DFT results

Q: What does PBEsol give for an antimony-on-indium substitution in chalcopyrite CuInSe₂ (space group I4̄2d) (1 in 8)?
A: The energy of substitution is 1.7 eV.

Task: estimate the SevenNet-0 (machine-learned potential) result for a tin-on-gallium substitution in GaAl₂AsSb₂ (space group I4̄m2) (1 in 5).
Answer: energy of substitution 0.5 eV